Calculated properties

According to HSE06 hybrid DFT, migration of the tin interstitial in 4H-silicon carbide (P63mc) (path: the lowest for long-range travel within one plane, charge 0) (remark: depends on the cell's size; not checked against measurements) has a lowest principal value of the saddle's elastic dipole less the ground state's orientation average (positive if it expands the crystal) of -19.9 eV, a middle principal value of the saddle's elastic dipole less the ground state's orientation average (positive if it expands the crystal) of -13.4 eV and a highest principal value of the saddle's elastic dipole less the ground state's orientation average (positive if it expands the crystal) of 34.6 eV.

According to DFT (PBEsol), diffusion of the La_{Al}-V_{Al} complex in wurtzite aluminum nitride (P63mc) (path: the lowest for long-range travel within one plane, charge -3) (remark: not checked against measurements) has a lowest principal value of the saddle's elastic dipole less the ground state's orientation average (positive if it expands the crystal) of -8.0 eV, a middle principal value of the saddle's elastic dipole less the ground state's orientation average (positive if it expands the crystal) of -4.8 eV and a highest principal value of the saddle's elastic dipole less the ground state's orientation average (positive if it expands the crystal) of 15.4 eV.

At the HSE06 hybrid DFT level, migration of the cobalt interstitial in bixbyite indium(III) oxide (Ia-3) (path: the lowest for long-range travel, charge +2) (remark: a rival form or path lies close; the supercell may bias an open shell's anisotropy; not checked against measurements) shows a lowest principal value of the saddle's elastic dipole less the ground state's orientation average (positive if it expands the crystal) of -0.4 eV, a middle principal value of the saddle's elastic dipole less the ground state's orientation average (positive if it expands the crystal) of 9.4 eV and a highest principal value of the saddle's elastic dipole less the ground state's orientation average (positive if it expands the crystal) of 11.5 eV.

At the r2SCAN meta-GGA level, diffusion of the Si_{Ge}-V_{Ge} complex in argutite (germania) (path: the lowest for long-range travel along one line, charge -4) (remark: a rival form or path lies close; not checked against measurements) shows a lowest principal value of the saddle's elastic dipole less the ground state's orientation average (positive if it expands the crystal) of -3.6 eV, a middle principal value of the saddle's elastic dipole less the ground state's orientation average (positive if it expands the crystal) of 7.5 eV and a highest principal value of the saddle's elastic dipole less the ground state's orientation average (positive if it expands the crystal) of 22.0 eV.

According to HSE06 hybrid DFT, migration of the helium interstitial in α-aluminum oxide (R-3c) (path: the lowest for long-range travel, charge 0) (remark: not checked against measurements) has a lowest principal value of the saddle's elastic dipole less the ground state's orientation average (positive if it expands the crystal) of -1.7 eV, a middle principal value of the saddle's elastic dipole less the ground state's orientation average (positive if it expands the crystal) of 4.9 eV and a highest principal value of the saddle's elastic dipole less the ground state's orientation average (positive if it expands the crystal) of 10.0 eV.

According to DFT (PBEsol), migration of the sodium interstitial in rutile stannic oxide (P42/mnm) (path: the lowest for long-range travel along one line, charge +1) (remark: not checked against measurements) has a lowest principal value of the saddle's elastic dipole less the ground state's orientation average (positive if it expands the crystal) of 0.3 eV, a middle principal value of the saddle's elastic dipole less the ground state's orientation average (positive if it expands the crystal) of 1.5 eV and a highest principal value of the saddle's elastic dipole less the ground state's orientation average (positive if it expands the crystal) of 1.5 eV.

At the r2SCAN meta-GGA level, diffusion of the Mn_{Ru}-V_{Ru} complex in hexagonal close-packed ruthenium metal (path: the lowest for long-range travel) (remark: a rival form or path lies close; the same calculation in PBEsol missed its lab check) shows a lowest principal value of the saddle's elastic dipole less the ground state's orientation average (positive if it expands the crystal) of -1.1 eV, a middle principal value of the saddle's elastic dipole less the ground state's orientation average (positive if it expands the crystal) of 0.1 eV and a highest principal value of the saddle's elastic dipole less the ground state's orientation average (positive if it expands the crystal) of 11.0 eV.

According to r2SCAN meta-GGA, migration of the tin interstitial in hexagonal gallium(III) nitride (path: the lowest for long-range travel within one plane, charge +2) (remark: a rival form or path lies close; not checked against measurements) has a lowest principal value of the saddle's elastic dipole less the ground state's orientation average (positive if it expands the crystal) of -10.5 eV, a middle principal value of the saddle's elastic dipole less the ground state's orientation average (positive if it expands the crystal) of 0.0 eV and a highest principal value of the saddle's elastic dipole less the ground state's orientation average (positive if it expands the crystal) of 9.0 eV.

At the HSE06 hybrid DFT level, Pd migration by the interstitial mechanism in HfO2 (Pca21) (path: the lowest for long-range travel along one line, charge 0) (remark: not checked against measurements) shows a lowest principal value of the saddle's elastic dipole less the ground state's orientation average (positive if it expands the crystal) of -5.6 eV, a middle principal value of the saddle's elastic dipole less the ground state's orientation average (positive if it expands the crystal) of 4.2 eV and a highest principal value of the saddle's elastic dipole less the ground state's orientation average (positive if it expands the crystal) of 13.5 eV.

According to DFT (PBEsol), migration of the platinum interstitial in diamond-cubic germanium (Fd-3m) (path: the lowest for long-range travel, charge 0) (remark: the same calculation in r2SCAN missed its lab check) has a lowest principal value of the saddle's elastic dipole less the ground state's orientation average (positive if it expands the crystal) of -3.6 eV, a middle principal value of the saddle's elastic dipole less the ground state's orientation average (positive if it expands the crystal) of -3.4 eV and a highest principal value of the saddle's elastic dipole less the ground state's orientation average (positive if it expands the crystal) of 2.9 eV.

At the r2SCAN meta-GGA level, diffusion of the Cu_{Ca}-V_{Ca} complex in calcium fluoride (CaF2) (Fm-3m) (path: the lowest for long-range travel, charge -2) (remark: a rival form or path lies close; the supercell may bias an open shell's anisotropy; not checked against measurements) shows a lowest principal value of the saddle's elastic dipole less the ground state's orientation average (positive if it expands the crystal) of -1.8 eV, a middle principal value of the saddle's elastic dipole less the ground state's orientation average (positive if it expands the crystal) of 5.3 eV and a highest principal value of the saddle's elastic dipole less the ground state's orientation average (positive if it expands the crystal) of 13.7 eV.

At the DFT (PBEsol) level, diffusion of the Ga_{C}-V_{C} complex in cubic diamond (carbon) (path: the lowest for long-range travel, charge -2) (remark: depends on the cell's size; the same calculation in r2SCAN missed its lab check) shows a lowest principal value of the saddle's elastic dipole less the ground state's orientation average (positive if it expands the crystal) of -18.8 eV, a middle principal value of the saddle's elastic dipole less the ground state's orientation average (positive if it expands the crystal) of 17.0 eV and a highest principal value of the saddle's elastic dipole less the ground state's orientation average (positive if it expands the crystal) of 45.7 eV.

According to DFT (PBEsol), Zn migration by the vacancy mechanism in Mo (Im-3m) (path: the lowest for long-range travel, on Mo's site, paired with a vacancy of Mo) (remark: this method missed its lab check) has a lowest principal value of the saddle's elastic dipole less the ground state's orientation average (positive if it expands the crystal) of -3.6 eV, a middle principal value of the saddle's elastic dipole less the ground state's orientation average (positive if it expands the crystal) of 1.8 eV and a highest principal value of the saddle's elastic dipole less the ground state's orientation average (positive if it expands the crystal) of 2.8 eV.

According to DFT (PBEsol), migration of the fluorine interstitial in sphalerite (zinc sulphide) (path: the lowest for long-range travel, charge -1) (remark: not checked against measurements) has a lowest principal value of the saddle's elastic dipole less the ground state's orientation average (positive if it expands the crystal) of -4.2 eV, a middle principal value of the saddle's elastic dipole less the ground state's orientation average (positive if it expands the crystal) of -2.3 eV and a highest principal value of the saddle's elastic dipole less the ground state's orientation average (positive if it expands the crystal) of 2.8 eV.

At the DFT (PBEsol) level, migration of the aluminum vacancy in α-aluminum (path: a nearest-neighbour hop) (remark: this method missed its lab check) shows a lowest principal value of the saddle's elastic dipole less the ground state's orientation average (positive if it expands the crystal) of -0.1 eV, a middle principal value of the saddle's elastic dipole less the ground state's orientation average (positive if it expands the crystal) of 0.5 eV and a highest principal value of the saddle's elastic dipole less the ground state's orientation average (positive if it expands the crystal) of 4.6 eV.

At the r2SCAN meta-GGA level, Nb migration by the vacancy mechanism in fluorite-type CoSi2 (Fm-3m) (path: the lowest for long-range travel, on Co's site, paired with a vacancy of Co) (remark: a rival form or path lies close; not checked against measurements) shows a lowest principal value of the saddle's elastic dipole less the ground state's orientation average (positive if it expands the crystal) of -2.1 eV, a middle principal value of the saddle's elastic dipole less the ground state's orientation average (positive if it expands the crystal) of 8.7 eV and a highest principal value of the saddle's elastic dipole less the ground state's orientation average (positive if it expands the crystal) of 16.9 eV.

At the DFT (PBEsol) level, migration of the fluorine interstitial in rock-salt zirconium mononitride (Fm-3m) (path: the lowest for long-range travel) (remark: not checked against measurements) shows a lowest principal value of the saddle's elastic dipole less the ground state's orientation average (positive if it expands the crystal) of -15.2 eV, a middle principal value of the saddle's elastic dipole less the ground state's orientation average (positive if it expands the crystal) of 15.3 eV and a highest principal value of the saddle's elastic dipole less the ground state's orientation average (positive if it expands the crystal) of 19.9 eV.

At the HSE06 hybrid DFT level, migration of the gallium interstitial in monoclinic zirconium dioxide (P21/c) (path: the lowest for long-range travel within one plane, charge +3) (remark: a rival form or path lies close; not checked against measurements) shows a lowest principal value of the saddle's elastic dipole less the ground state's orientation average (positive if it expands the crystal) of -8.0 eV, a middle principal value of the saddle's elastic dipole less the ground state's orientation average (positive if it expands the crystal) of 15.4 eV and a highest principal value of the saddle's elastic dipole less the ground state's orientation average (positive if it expands the crystal) of 20.4 eV.

According to HSE06 hybrid DFT, diffusion of the Ni_{Zn}-V_{Zn} complex in B4 zinc(II) oxide (path: the lowest for long-range travel within one plane, charge -2) (remark: a rival form or path lies close; the supercell may bias an open shell's anisotropy; not checked against measurements) has a lowest principal value of the saddle's elastic dipole less the ground state's orientation average (positive if it expands the crystal) of -10.3 eV, a middle principal value of the saddle's elastic dipole less the ground state's orientation average (positive if it expands the crystal) of -4.4 eV and a highest principal value of the saddle's elastic dipole less the ground state's orientation average (positive if it expands the crystal) of -1.0 eV.

At the DFT (PBEsol) level, migration of the carbon interstitial in hcp cobalt (P63/mmc) (path: the lowest for long-range travel within one plane) (remark: the same calculation in RPBE missed its lab check) shows a lowest principal value of the saddle's elastic dipole less the ground state's orientation average (positive if it expands the crystal) of -7.3 eV, a middle principal value of the saddle's elastic dipole less the ground state's orientation average (positive if it expands the crystal) of 2.0 eV and a highest principal value of the saddle's elastic dipole less the ground state's orientation average (positive if it expands the crystal) of 11.8 eV.

At the r2SCAN meta-GGA level, P migration by the interstitial mechanism in zinc-blende GaAs (F-43m) (path: the lowest for long-range travel, charge -1) (remark: this method missed its lab check) shows a lowest principal value of the saddle's elastic dipole less the ground state's orientation average (positive if it expands the crystal) of -7.2 eV, a middle principal value of the saddle's elastic dipole less the ground state's orientation average (positive if it expands the crystal) of 3.6 eV and a highest principal value of the saddle's elastic dipole less the ground state's orientation average (positive if it expands the crystal) of 5.2 eV.

According to r2SCAN meta-GGA, diffusion of the Zr_{Cu}-V_{Cu} complex in copper (Cu) (Fm-3m) (path: the lowest for long-range travel) (remark: the same calculation in PBEsol missed its lab check) has a lowest principal value of the saddle's elastic dipole less the ground state's orientation average (positive if it expands the crystal) of -1.6 eV, a middle principal value of the saddle's elastic dipole less the ground state's orientation average (positive if it expands the crystal) of 2.9 eV and a highest principal value of the saddle's elastic dipole less the ground state's orientation average (positive if it expands the crystal) of 6.8 eV.

According to DFT (PBEsol), migration of the sulfur interstitial in beta-silicon nitride (path: the lowest for long-range travel along one line, charge 0) (remark: not checked against measurements) has a lowest principal value of the saddle's elastic dipole less the ground state's orientation average (positive if it expands the crystal) of -11.9 eV, a middle principal value of the saddle's elastic dipole less the ground state's orientation average (positive if it expands the crystal) of -0.8 eV and a highest principal value of the saddle's elastic dipole less the ground state's orientation average (positive if it expands the crystal) of 5.0 eV.

According to r2SCAN meta-GGA, migration of the manganese interstitial in HZO (HfZrO4) (Pc) (an ordered alloy, path: the lowest for long-range travel along one line, charge +3) (remark: a rival form or path lies close; the supercell may bias an open shell's anisotropy; not checked against measurements) has a lowest principal value of the saddle's elastic dipole less the ground state's orientation average (positive if it expands the crystal) of -14.6 eV, a middle principal value of the saddle's elastic dipole less the ground state's orientation average (positive if it expands the crystal) of 1.5 eV and a highest principal value of the saddle's elastic dipole less the ground state's orientation average (positive if it expands the crystal) of 29.7 eV.

At the r2SCAN meta-GGA level, migration of the argon interstitial in hexagonal lanthana (P-3m1) (path: the lowest for long-range travel within one plane, charge 0) (remark: a rival form or path lies close; not checked against measurements) shows a lowest principal value of the saddle's elastic dipole less the ground state's orientation average (positive if it expands the crystal) of -2.1 eV, a middle principal value of the saddle's elastic dipole less the ground state's orientation average (positive if it expands the crystal) of 7.4 eV and a highest principal value of the saddle's elastic dipole less the ground state's orientation average (positive if it expands the crystal) of 27.8 eV.

According to HSE06 hybrid DFT, Li migration by the interstitial mechanism in BN (F-43m) (path: the lowest for long-range travel, charge +1) (remark: not checked against measurements) has a lowest principal value of the saddle's elastic dipole less the ground state's orientation average (positive if it expands the crystal) of -8.4 eV, a middle principal value of the saddle's elastic dipole less the ground state's orientation average (positive if it expands the crystal) of 8.1 eV and a highest principal value of the saddle's elastic dipole less the ground state's orientation average (positive if it expands the crystal) of 8.1 eV.

According to HSE06 hybrid DFT, migration of the chromium interstitial in zinc-blende SiGe (an ordered alloy, path: the lowest for long-range travel, charge +1) (remark: a rival form or path lies close; not checked against measurements) has a lowest principal value of the saddle's elastic dipole less the ground state's orientation average (positive if it expands the crystal) of -0.1 eV, a middle principal value of the saddle's elastic dipole less the ground state's orientation average (positive if it expands the crystal) of 4.1 eV and a highest principal value of the saddle's elastic dipole less the ground state's orientation average (positive if it expands the crystal) of 4.1 eV.

According to RPBE, diffusion of the Pd_{Ir}-V_{Ir} complex in fcc iridium (Fm-3m) (path: the lowest for long-range travel) (remark: the same calculation in PBEsol missed its lab check) has a lowest principal value of the saddle's elastic dipole less the ground state's orientation average (positive if it expands the crystal) of -1.4 eV, a middle principal value of the saddle's elastic dipole less the ground state's orientation average (positive if it expands the crystal) of 5.5 eV and a highest principal value of the saddle's elastic dipole less the ground state's orientation average (positive if it expands the crystal) of 18.7 eV.

At the DFT (PBEsol) level, N migration by the vacancy mechanism in CuAu-I ordered InGaAs2 (P-4m2) (an ordered alloy, path: the lowest for long-range travel along one line, on As's site, paired with a vacancy of As, charge +1) (remark: a rival form or path lies close; not checked against measurements) shows a lowest principal value of the saddle's elastic dipole less the ground state's orientation average (positive if it expands the crystal) of -7.9 eV, a middle principal value of the saddle's elastic dipole less the ground state's orientation average (positive if it expands the crystal) of 8.5 eV and a highest principal value of the saddle's elastic dipole less the ground state's orientation average (positive if it expands the crystal) of 9.4 eV.

According to DFT (PBEsol), migration of the arsenic interstitial in cubic yttria (path: the lowest for long-range travel, charge -1) (remark: a rival form or path lies close; not checked against measurements) has a lowest principal value of the saddle's elastic dipole less the ground state's orientation average (positive if it expands the crystal) of -9.1 eV, a middle principal value of the saddle's elastic dipole less the ground state's orientation average (positive if it expands the crystal) of -1.9 eV and a highest principal value of the saddle's elastic dipole less the ground state's orientation average (positive if it expands the crystal) of 7.0 eV.

At the DFT (PBEsol) level, migration of the nitrogen interstitial in fcc platinum (path: the lowest for long-range travel) (remark: this method missed its lab check) shows a lowest principal value of the saddle's elastic dipole less the ground state's orientation average (positive if it expands the crystal) of -4.8 eV, a middle principal value of the saddle's elastic dipole less the ground state's orientation average (positive if it expands the crystal) of 4.5 eV and a highest principal value of the saddle's elastic dipole less the ground state's orientation average (positive if it expands the crystal) of 8.3 eV.

According to DFT (PBEsol), migration of the fluorine interstitial in MnP-type nickel monosilicide (Pnma) (path: the lowest for long-range travel along one line) (remark: a rival form or path lies close; not checked against measurements) has a lowest principal value of the saddle's elastic dipole less the ground state's orientation average (positive if it expands the crystal) of -12.0 eV, a middle principal value of the saddle's elastic dipole less the ground state's orientation average (positive if it expands the crystal) of 0.6 eV and a highest principal value of the saddle's elastic dipole less the ground state's orientation average (positive if it expands the crystal) of 3.5 eV.